Computed values

Calculations on Pd2NiZn (P4/mmm) with DFT (PBEsol) yield an electronic DOS in a window of about ±0.4 eV centered on the Fermi energy of 1.001 states/eV per atom.